Calculated properties

tetragonal LiSi2B [P42/nmc, tetragonal]; r2SCAN; slope of Eg versus pressure: -3.5 meV/GPa; theoretical slope of Eg versus the natural logarithm of volume: 0.38 eV; theoretical dE_g^dir/d ln V: -0.69 eV; inverse volume compressibility: 109 GPa
triclinic (NH4)2Nd2(CO3)(C2O4)3·2H2O [P-1, triclinic]; r2SCAN+rVV10 (remark: 4f levels left out); slope of Eg versus pressure: -9.6 meV/GPa; theoretical slope of Eg versus the natural logarithm of volume: 0.34 eV; theoretical dE_g^dir/d ln V: 0.30 eV; inverse volume compressibility: 35.3 GPa
monoclinic Hg2OCl [C2/c, monoclinic]; r2SCAN+rVV10; slope of Eg versus pressure: -21.4 meV/GPa; theoretical slope of Eg versus the natural logarithm of volume: 0.35 eV; theoretical dE_g^dir/d ln V: 0.70 eV; inverse volume compressibility: 16.1 GPa
M-dysprosium tantalate; r2SCAN (remark: 4f levels left out); slope of Eg versus pressure: 1.1 meV/GPa; theoretical slope of Eg versus the natural logarithm of volume: -0.19 eV; theoretical dE_g^dir/d ln V: 0.84 eV; inverse volume compressibility: 167 GPa
monoclinic K3EuP2O8 [P21/m, monoclinic]; r2SCAN; slope of Eg versus pressure: 22.7 meV/GPa; theoretical slope of Eg versus the natural logarithm of volume: -1.26 eV; theoretical dE_g^dir/d ln V: -1.39 eV; volume scaling exponent of the magnetic moment: 0.12; inverse volume compressibility: 55.3 GPa
orthorhombic AlScMnS4 [Imma, orthorhombic]; r2SCAN; slope of Eg versus pressure: -33.9 meV/GPa; theoretical slope of Eg versus the natural logarithm of volume: 2.90 eV; theoretical dE_g^dir/d ln V: 2.90 eV; volume scaling exponent of the magnetic moment: 0.15; inverse volume compressibility: 85.4 GPa
cubic MoZnSr2O6; r2SCAN; slope of Eg versus pressure: -16.6 meV/GPa; theoretical slope of Eg versus the natural logarithm of volume: 2.51 eV; inverse volume compressibility: 152 GPa
cubic Cd7MgTe8 [F-43m, cubic]; r2SCAN+rVV10; slope of Eg versus pressure: 79.3 meV/GPa; theoretical slope of Eg versus the natural logarithm of volume: -3.35 eV; inverse volume compressibility: 42.2 GPa